Calculated properties

compound  space group  theory  result
Sr4Pd3PtAs4  C2  r2SCAN  mean Pt–neighbor distance (3 nearest neighbors) 2.478 angstrom; mean Pd–neighbor distance (3 nearest neighbors) 2.505 angstrom
Au₂PtPdCa₄P₄  Imm2, no. 44  r2SCAN  mean Pt–neighbor distance (3 nearest neighbors) 2.373 angstrom